First-principles data

- rock-salt ZrN [Fm-3m]: DFT (PBEsol) mass density 7.398 g/cm3, nearest-neighbor distance averaged over all atoms 2.277 Å, a-axis length 4.555 Å, minimum nearest-neighbour distance for Zr 2.277 Å [experiment: density 7.09 g/cm³ (fcc), a = 4.576 Å (cubic, combustion-synthesized powder)]
- MgZnSSe [R3m]: DFT (PBE) mass density 3.564 g/cm3, nearest-neighbor distance averaged over all atoms 2.418 Å, a-axis length 4.047 Å, cell parameter along the c axis 19.78 Å, ⟨dNN⟩ (Mg site, 4-fold coordination) 2.497 Å
- NbMoSSe3 [P3m1]: rev-vdW-DF2 mass density 6.186 g/cm3, nearest-neighbor distance averaged over all atoms 2.532 Å, a-axis length 3.339 Å, cell parameter along the c axis 12.73 Å, ⟨dNN⟩ (Mo site, 6-fold coordination) 2.498 Å
- Ba2SnSi2O8 [P4bm]: DFT-LDA mass density 5.066 g/cm3, nearest-neighbor distance averaged over all atoms 1.821 Å, a-axis length 8.509 Å, cell parameter along the c axis 5.229 Å, average first-shell bond length around the Sn site 1.918 Å
- CsCl-type AlCo: DFT (PBE) mass density 6.152 g/cm3, nearest-neighbor distance averaged over all atoms 2.470 Å, a-axis length 2.852 Å, ⟨dNN⟩ (Al site, 8-fold coordination) 2.470 Å [experiment: density 6.1 g/cm³, a = 2.86 Å (CsCl type)]
- Sc2AlN3 [P-3m1]: DFT (PBE) mass density 4.183 g/cm3, nearest-neighbor distance averaged over all atoms 2.174 Å, a-axis length 3.105 Å, cell parameter along the c axis 7.553 Å, ⟨dNN⟩ (Al site, 6-fold coordination) 2.121 Å
- Cd2SeTe [R3m]: DFT (r2SCAN) mass density 5.596 g/cm3, nearest-neighbor distance averaged over all atoms 2.704 Å, a-axis length 4.490 Å, cell parameter along the c axis 22.00 Å, minimum nearest-neighbour distance for Cd 2.655 Å
- WMoSi2C4 [P3m1], P3m1 ordered phase, 10% dissimilar pairs: DFT (PBEsol) mass density 6.973 g/cm3, nearest-neighbor distance averaged over all atoms 1.932 Å, a-axis length 3.092 Å, cell parameter along the c axis 22.09 Å
- Ga6PNAs4 [Pmm2]: DFT (PBEsol) mass density 5.272 g/cm3, nearest-neighbor distance averaged over all atoms 2.255 Å, a-axis length 3.847 Å, unit-cell parameter b 11.61 Å, cell parameter along the c axis 5.383 Å
- LuAl3O6 [R-3]: DFT (PBE) mass density 5.955 g/cm3, nearest-neighbor distance averaged over all atoms 1.914 Å, a-axis length 5.001 Å, cell parameter along the c axis 27.18 Å, ⟨dNN⟩ (Lu site, 6-fold coordination) 2.167 Å
- KLaFeBiO6 [F-43m]: DFT (PBEsol) mass density 6.773 g/cm3, nearest-neighbor distance averaged over all atoms 2.098 Å, a-axis length 8.084 Å, ⟨dNN⟩ (Bi site, 6-fold coordination) 2.173 Å
- Mg3Al2SnO8 [Cm]: DFT (r2SCAN) mass density 4.168 g/cm3, nearest-neighbor distance averaged over all atoms 1.919 Å, a-axis length 16.79 Å, unit-cell parameter b 3.218 Å, cell parameter along the c axis 5.545 Å, angle between the a and c axes of the conventional cell 96.56 degrees
- PbAl2TiO6 [R32]: DFT (PBE) mass density 6.317 g/cm3, nearest-neighbor distance averaged over all atoms 1.926 Å, a-axis length 5.276 Å, cell parameter along the c axis 13.25 Å, ⟨dNN⟩ (Pb site, 3-fold coordination) 2.373 Å
- beta-tin silicon [I41/amd]: DFT (PBEsol) mass density 3.102 g/cm3, nearest-neighbor distance averaged over all atoms 2.480 Å, a-axis length 4.784 Å, cell parameter along the c axis 2.628 Å, minimum nearest-neighbour distance for Si 2.480 Å [experiment: Si (Fd-3m): density 2.33 g/cm³ (bulk)]
- SrVS3 [P63/mmc]: DFT (PBE) mass density 3.713 g/cm3, nearest-neighbor distance averaged over all atoms 2.552 Å, a-axis length 6.550 Å, cell parameter along the c axis 5.651 Å, ⟨dNN⟩ (Sr site, 12-fold coordination) 3.334 Å
- CsCuCl3 [P63/mmc]: DFT (PBEsol) mass density 3.950 g/cm3, nearest-neighbor distance averaged over all atoms 2.638 Å, a-axis length 7.077 Å, cell parameter along the c axis 5.869 Å, ⟨dNN⟩ (Cl site, 2-fold coordination) 2.412 Å [experiment: a = 7.212, c = 6.141 Å (α, single crystal, 430 K, X-ray diffraction)]
- YAlB2N4 [P3m1]: rev-vdW-DF2 mass density 4.272 g/cm3, nearest-neighbor distance averaged over all atoms 1.751 Å, a-axis length 2.904 Å, cell parameter along the c axis 10.30 Å, ⟨dNN⟩ (Y site, 3-fold coordination) 2.103 Å
- zinc-blende copper(I) iodide: DFT (PBE) mass density 5.548 g/cm3 [experiment: density 5.62 g/cm³ (cubic)]
- La2NiCuSb4 [P-4m2]: DFT (PBEsol) mass density 7.746 g/cm3, nearest-neighbor distance averaged over all atoms 2.873 Å, a-axis length 4.387 Å, cell parameter along the c axis 9.880 Å, ⟨dNN⟩ (Ni site, 4-fold coordination) 2.580 Å
- CoP2O6 (cobalt metaphosphate) [P42/mnm]: DFT (PBEsol) mass density 4.926 g/cm3, nearest-neighbor distance averaged over all atoms 1.748 Å, a-axis length 4.249 Å, cell parameter along the c axis 8.099 Å, ⟨dNN⟩ (P site, 6-fold coordination) 1.737 Å
- HgSbSe2 [R-3m]: DFT (PBEsol) mass density 8.053 g/cm3, nearest-neighbor distance averaged over all atoms 2.902 Å, a-axis length 4.138 Å, cell parameter along the c axis 20.03 Å, ⟨dNN⟩ (Hg site, 6-fold coordination) 2.941 Å
- Li2VSe2 [P-4m2], ↑↓↑↓ spin stacking of (001) planes: DFT (PBEsol) mass density 3.601 g/cm3, nearest-neighbor distance averaged over all atoms 2.525 Å
- CsScOS [Pmm2]: DFT (PBE) mass density 3.471 g/cm3, nearest-neighbor distance averaged over all atoms 2.380 Å, a-axis length 3.588 Å, unit-cell parameter b 4.226 Å, cell parameter along the c axis 7.128 Å, ⟨dNN⟩ (Sc site, 2-fold coordination) 2.033 Å
- Al2Rh [P4/mmm]: DFT (PBEsol) mass density 5.239 g/cm3, nearest-neighbor distance averaged over all atoms 2.530 Å, a-axis length 4.229 Å, cell parameter along the c axis 2.780 Å, ⟨dNN⟩ (Rh site, 10-fold coordination) 2.580 Å
- SnSrTi2O6 [P4mm]: DFT (PBEsol) mass density 5.465 g/cm3, nearest-neighbor distance averaged over all atoms 2.013 Å, a-axis length 3.873 Å, cell parameter along the c axis 8.063 Å, ⟨dNN⟩ (Sn site, 12-fold coordination) 2.799 Å
- RuNiPt2 [P4/mmm]: DFT (PBE) mass density 15.96 g/cm3, nearest-neighbor distance averaged over all atoms 2.645 Å, a-axis length 3.277 Å, cell parameter along the c axis 5.328 Å, ⟨dNN⟩ (Pt site, 14-fold coordination) 2.844 Å
- AgMo3 [Pm-3m]: DFT (PBE) mass density 10.31 g/cm3, nearest-neighbor distance averaged over all atoms 2.825 Å, a-axis length 3.995 Å, ⟨dNN⟩ (Mo site, 12-fold coordination) 2.825 Å
- PbZnSSe [R3m]: DFT (PBE) mass density 5.993 g/cm3, nearest-neighbor distance averaged over all atoms 2.504 Å, a-axis length 4.076 Å, cell parameter along the c axis 22.17 Å, ⟨dNN⟩ (Zn site, 4-fold coordination) 2.477 Å
- Mg2Hg2Se3Te [Cm]: DFT (PBE) mass density 5.567 g/cm3, nearest-neighbor distance averaged over all atoms 2.657 Å, a-axis length 14.67 Å, unit-cell parameter b 4.444 Å, cell parameter along the c axis 7.578 Å, angle between the a and c axes of the conventional cell 100.5 degrees
- h-ScN [P63/mmc]: DFT (PBE) mass density 3.618 g/cm3, nearest-neighbor distance averaged over all atoms 2.151 Å, a-axis length 3.726 Å, cell parameter along the c axis 4.502 Å, ⟨dNN⟩ (Sc site, 4-fold coordination) 2.176 Å [experiment: ScN (cubic, Fm-3m): density 4.21 g/cm³ (theoretical (fully dense) density)]
- GdYBi2 [R-3m]: DFT (PBE) mass density 8.547 g/cm3, nearest-neighbor distance averaged over all atoms 3.178 Å, a-axis length 4.502 Å, cell parameter along the c axis 22.05 Å, ⟨dNN⟩ (Bi site, 6-fold coordination) 3.183 Å
- C5SiN8 [I-4]: DFT (PBEsol) mass density 3.732 g/cm3, nearest-neighbor distance averaged over all atoms 1.466 Å, a-axis length 5.624 Å, cell parameter along the c axis 5.634 Å, ⟨dNN⟩ (C site, 4-fold coordination) 1.494 Å